Computed values

Cl6CrPbRb in P312, #149 by r²SCAN+U+rVV10 → me* (∥ ab) 16 mₑ, electron mass parallel to the c-axis 13 mₑ